Simulation summary

monoclinic NaOH in P2_1/m, -1.5% [010] uniaxial strain by PBEsol → first-shell Na bond distance (max.) 2.763 Å, average lateral strain 0.279 %